Within r²SCAN, tungsten incorporated on the molybdenum sublattice at the [1-10]-axis (112) symmetric tilt grain boundary of C11b-phase MoSi2 (number of solute atoms per unit GB area = 4.89 nm⁻²) (remark: the solute's site lies off the boundary plane) is found to have a smallest distance between an tungsten atom and any silicon atom of 2.59 Å, a Bader-analysis charge state of the tungsten solute (negative = electrons gained) of 0.32 e and a segregation-induced normal expansion of the grain boundary, relative to the undecorated boundary of -0.01 Å.